{"compound": "ZrMoAl6", "space_group": "P4/mmm, No. 123", "method": "DFT-r2SCAN", "density [g/cc]": 4.52, "ΔE vs. competing phases [meV per atom]": 27, "cohesive energy [eV atom⁻¹]": 4.52, "Fermi-level density of states [per eV per atom]": 0.29}